DFT results

formula	space group	system	theory	remark	isotropic ¹⁷O hyperfine coupling a [MHz]	axial ¹⁷O hyperfine coupling b (A∥ = a + 2b) [MHz]	quadrupole coupling eQVzz/h of ¹⁷O [MHz]	net spin on the atom (in its Voronoi cell) [electrons]
monoclinic hafnia	-	Wᵢ center, charge -1, spin 1/2, about C1 symmetry, nucleus: O with 3 Hf at 2.10 to 2.17 Å and 1 W at 2.17 Å, 2.17 Å from the atom with the most spin	PBEsol on HSE06 geometries	-	-2.08	-2.64	-2.25	0.021
α-aluminum oxide	R3̄c	Ge_Al center, charge -2, spin 1/2, about C3 symmetry, nucleus: O with 3 Al at 1.78 to 1.86 Å, 2.73 Å from the atom with the most spin, mean of 3 alike	PBEsol on HSE06 geometries	this charge is never the stable one	-30.9	-4.53	3.08	0.042
low quartz (silica)	-	B_Si-B_Si, charge -1, spin 1/2, about C1 symmetry, nucleus: O with 1 B at 1.43 Å and 1 Si at 1.59 Å, 2.4 Å from the atom with the most spin	PBEsol on HSE06 geometries	-	-2.29	-10.1	-5.84	0.060